Computed values

HSE06 gives polar orthorhombic (Pca21) ZrO2 with Ba on 3.12% of the cation sites and Mo on 3.12% of the cation sites (stress-free, one quasi-random Zr30BaMoO64 cell, single domain, axis 1 the long one and 3 along the polarization as counted from fluorite) (remark: not checked against measurements) an elastic tensor component C<sub>11</sub> of 223 GPa, an elastic tensor component C<sub>22</sub> of 352 GPa, an elastic tensor component C<sub>33</sub> of 347 GPa, an elastic tensor component C<sub>23</sub> of 123 GPa, an elastic tensor component C<sub>13</sub> of 57 GPa and an elastic tensor component C<sub>12</sub> of 92 GPa. HSE06 predicts that charge-compensated Al/Sc co-doped polar orthorhombic HfO<sub>2</sub> (Pca2_1) with Al on 3.12% and Sc on 3.12% of cation sites and vacancies on 1.56% of O sites (cell and ions relaxed to zero stress, single Hf<sub>30</sub>AlScO<sub>63</sub> SQS cell, single-domain state, 1 along the long axis, 3 along P measured from the fluorite phase) (remark: not checked against measurements) has an elastic tensor component C<sub>11</sub> of 348 GPa, an elastic tensor component C<sub>22</sub> of 400 GPa, an elastic tensor component C<sub>33</sub> of 385 GPa, an elastic tensor component C<sub>23</sub> of 125 GPa, an elastic tensor component C<sub>13</sub> of 95 GPa and an elastic tensor component C<sub>12</sub> of 133 GPa. HSE06 gives Hf<sub>0.5</sub>Zr<sub>0.5</sub>O<sub>2</sub>:Tm (Pca2₁, 12.5% cation-site substitution, 3.12% of O sites vacant for charge balance) (cell and ions relaxed to zero stress, single Hf<sub>14</sub>Zr<sub>14</sub>Tm<sub>4</sub>O<sub>62</sub> SQS cell, single-domain state, 1 along the long axis, 3 along P measured from the fluorite phase) (remark: not checked against measurements) an elastic tensor component C<sub>11</sub> of 320 GPa, an elastic tensor component C<sub>22</sub> of 389 GPa, an elastic tensor component C<sub>33</sub> of 393 GPa, an elastic tensor component C<sub>23</sub> of 131 GPa, an elastic tensor component C<sub>13</sub> of 102 GPa and an elastic tensor component C<sub>12</sub> of 134 GPa. LDA gives Si-doped polar orthorhombic Hf<sub>0.25</sub>Zr<sub>0.75</sub>O<sub>2</sub> (Pca2₁) with Si on 3.12% of cation sites (cell and ions relaxed to zero stress, single Zr<sub>24</sub>Hf<sub>7</sub>SiO<sub>64</sub> SQS cell, single-domain state, 1 along the long axis, 3 along P measured from the fluorite phase) (remark: not checked against measurements) an elastic tensor component C<sub>11</sub> of 373 GPa, an elastic tensor component C<sub>22</sub> of 389 GPa, an elastic tensor component C<sub>33</sub> of 382 GPa, an elastic tensor component C<sub>23</sub> of 137 GPa, an elastic tensor component C<sub>13</sub> of 124 GPa and an elastic tensor component C<sub>12</sub> of 151 GPa.